amorphous SiO2 with 4.1 OH per 100 Å² of surface, reaction O-H* + HfCp2Me2 → O-Hf(C5H5)2Me* + CH4 (HfCp2Me2 = bis(cyclopentadienyl)dimethylhafnium) at a full inhibitor layer of bis(dimethylamino)dimethylsilane (bound by SiMe2(NMe2)2 + H* → SiC4H12N* + C2H7N; 2.1 per nm²), supercell area of 1.45 nm² / HSE06-D3(BJ)//r2SCAN+rVV10 (remark: not checked against measurements; one patch of a glass that a learned potential made; the slab has a lower form) / apparent barrier (transition state vs. separated reactants) 0.75 eV / activation barrier from the adsorbed state 1.67 eV / shift of the transition-state energy by the inhibitor, inhibited less uninhibited surface, each at its best site 1.59 eV / final-state energy with products adsorbed, relative to reactants at infinite separation -0.92 eV / overall reaction energy, separated reactants to separated products -1.57 eV